Formula  Case  Theory  Remark  Result
a-InGaO (In:Ga = 3:1)  In atom (bonded to 5 O and 1 H; to 6 O without the defect; 2.36 Å from the defect) (the lower in coupling of 2 such) at an O vacancy holding two H (charge +2; as one H on metal and a hydroxyl; the missing O was bonded to 2 In and 2 Ga; nearest metals Ga at 1.8 Å, In at 2.4 Å, Ga at 2.4 Å, In at 2.4 Å and Ga at 3.4 Å)  r²SCAN  such values missed their lab check, which had only other elements; a learned potential made the glass  quadrupole coupling C_Q of ¹¹⁵In -276 MHz; field-gradient asymmetry η 0.55
amorphous mixed oxide of indium, gallium and zinc in the atomic proportions 2:1:1  In atom (bonded to 5 O; 2.99 Å from the defect) at interstitial H (charge -1; as a hydroxyl; nearest metals Zn at 2.6 Å, In at 2.7 Å, In at 3.0 Å, In at 3.1 Å and In at 3.1 Å)  HSE06 on r2SCAN geometries  such values missed their lab check, which had only other elements; a learned potential made the glass; metals trap two of the electrons, and in HSE06 such forms are almost never as stable as charge +1; includes a lasting rearrangement of the glass  quadrupole coupling C_Q of ¹¹⁵In 146 MHz
amorphous In-Ga oxide (In:Ga = 1:2)  In atom (with a share of the trapped electrons; neighbours O at 2.06, 2.13, 2.15 and 2.45 Å; nearest metal Ga at 2.82 Å; 1.82 Å from the defect) at an O vacancy (charge 0; the missing O was bonded to 2 In and 2 Ga; nearest metals Ga at 1.5 Å, In at 1.8 Å, In at 2.2 Å, Ga at 2.5 Å and Ga at 3.7 Å)  LAK on r2SCAN geometries  such values missed their lab check, which had only other elements; a learned potential made the glass  quadrupole coupling C_Q of ¹¹⁵In 358 MHz; field-gradient asymmetry η 0.66
amorphous mixed oxide of indium, gallium and zinc in the atomic proportions 3:2:1  In atom (bonded to 5 O; 3.56 Å from the defect) at interstitial H (charge -1; as a hydroxyl; nearest metals Ga at 2.4 Å, In at 2.5 Å, In at 2.8 Å, In at 3.0 Å and In at 3.6 Å)  LAK on r2SCAN geometries  such values missed their lab check, which had only other elements; a learned potential made the glass; it may ionize in a larger cell; metals trap two of the electrons, and in HSE06 such forms are almost never as stable as charge +1  quadrupole coupling C_Q of ¹¹⁵In -211 MHz